Compound, Space group, System, Method, Cell length a [Å], c [Å], Average bond length at the dopant site (6 nearest neighbors) [Å], ΔV_atom/V_atom [%]
InScO3, R3c, "Pb substituting for In, 1 in 8", PBE, 5.490, 14.64, 2.374, 1.354
O9ReW2, "P-3m1, No. 164", "Ta incorporated on the W sublattice (Ta_W), doped with 16.7% tantalum", PBEsol, 5.381, 6.592, 1.958, 0.867